Rh3TiTe6 (P-31c) / DFT-r2SCAN / spin polarisation of the current, negative for the minority spin -14 %
Co1 Ga8 V1 (Pm-3m) / DFT-r2SCAN / spin polarisation of the current, negative for the minority spin 0.0 %
Pt1 Rh3 Si4 Y2 (Ibam) / DFT-r2SCAN / spin polarisation of the current, negative for the minority spin 0.0 %
ThPtAsN (P4/nmm) / DFT-r2SCAN / spin polarisation of the current, negative for the minority spin 0.0 %